Computed values

We ran PBEsol on Pd2Cd (space group C2/m) (remark: without LO-TO splitting) and found that its top zone-centre optical mode is 204 cm⁻¹.
We ran PET-MAD-S 1.6 (machine-learned potential) on YSc$_{2}$Ga$_{3}$N$_{6}$ (space group #8) (remark: without LO-TO splitting) and found that its top zone-centre optical mode is 699 cm⁻¹.